Calculated properties

When the vacancy–Sc complex ($\mathrm{V_{Mg}}$–$\mathrm{Sc_{Mg}}$) in MgO (magnesium oxide) (space group Fm$\bar{3}$m, no. 225) (charge +2, spin 3/2, about C2v symmetry, nucleus: Mg with 6 O at 2.03 to 2.20 Å, 4.78 Å from the atom with the most spin, mean of 2 alike) is calculated with DD-PBE0 on HSE06 geometries (remark: the isotropic part lacks core polarization), the ²⁵Mg Fermi contact term a$_{iso}$ is 1.37 MHz and the b(²⁵Mg) = (A∥ − a)/2 is -0.23 MHz.